Task: estimate the G₀W₀@r²SCAN result for ordered CaSn0.5Ge0.5Te2 [#8] (start: r²SCAN, carriers: holes).
Answer: G₀W₀ quasiparticle hole mass in the direction of smallest mass 0.12 m0, G0W0 hole effective mass along the heaviest direction 0.18 m0, assured m*_DOS,h (G₀W₀) 0.13 m0, G0W0 Fermi surface complexity factor for holes 0.9 and assured hole Fermi-surface complexity factor Nv*K* at the G₀W₀ level 0.9